Simulation summary

formula  space group  theory  magneto-crystalline anisotropy energy density K_MCA [MJ/m³]  magnetic anisotropy ΔE [meV per magnetic atom]
Cu2ScCrO4  P-3m1  r2SCAN with spin–orbit coupling  -0.049  -0.029
NiCu  Pmmn  r2SCAN with spin–orbit coupling  1.08  0.15